Simulation summary

Formula & Space group & Functional & Result \\
\hline
La$_{2}$CuTi$_{3}$O$_{10}$ & I-4m2 & r2SCAN+U & mean Bader charge (La) 2.17 e; mean Bader charge (Cu) 1.25 e; mean Bader charge (Ti) 2.37 e; mean Bader charge (O) -1.27 e \\
C18H10N4O4Zn & P-1 & r2SCAN+rVV10 & mean Bader charge (Zn) 1.34 e; mean Bader charge (C) 0.43 e; mean Bader charge (O) -1.26 e; mean Bader charge (N) -1.30 e; mean Bader charge (H) 0.11 e \\
NbNiRhZn & F-43m & r²SCAN & mean Bader charge (Nb) 1.30 e; mean Bader charge (Ni) -0.38 e; mean Bader charge (Rh) -1.09 e; mean Bader charge (Zn) 0.17 e \\
Cs2PbCu2Br6 & C2/m & r2SCAN+rVV10 & mean Bader charge (Cs) 0.87 e; mean Bader charge (Pb) 1.17 e; mean Bader charge (Cu) 0.49 e; mean Bader charge (Br) -0.65 e \\